Simulation summary

1. Ti2SnN (space group No. 166): r2SCAN meta-GGA lowest zone-center optical phonon frequency (negative if imaginary) 100.6 cm-1